ZrSi2O6 in C2/c, (001) facet, slab thickness = 7.6 Å by hybrid DFT (HSE06) → computed bandgap 5.28 eV